First-principles data

Within DFT-r2SCAN, orthorhombic Fe3Pd13 (Amm2, No. 38) is found to have a shear modulus of 61 GPa and a tensile modulus of 164 GPa.
Within DFT-r2SCAN, tetragonal YPt2Zn4(301) surface (P4_2/mnm, No. 136) is found to have a work function Φ of 3.90 eV.
ZrAsH (P-6m2) was studied in DFT-r2SCAN, where its atomic volume equals 13.9 Å³/atom.
Within HSE06 with spin-orbit coupling, ilmenite sodium bismuthate (R-3, No. 148) is found to have a DOS effective mass of electrons in the n region of 0.42 m_0 and a calculated smallest vertical gap relative to the band gap E_g of 0.10 eV.
Nb3S2 (I4/mmm) was studied in vdW-DF-cx, where its ρ_calc equals 6.85 g/cm3, its formation energy with respect to competing phases equals 81 meV/atom and its density of states at the Fermi level equals 0.48 per eV per atom.
Within DFT-r2SCAN, tetragonal Mg3ZnO4 (I4/mmm, No. 139) (remark: without LO-TO splitting) is found to have a highest-frequency Γ mode without LO–TO splitting of 537 cm⁻¹.
Within DFT-r2SCAN, rhombohedral Ho6OsO12 (R-3, No. 148) is found to have a ρ_calc of 9.05 g/cm3 and a formation energy with respect to competing phases of -22 meV/atom.
Within DFT-r2SCAN, orthorhombic PdCd6(111) surface (Cmcm, No. 63) is found to have a work function Φ of 4.11 eV.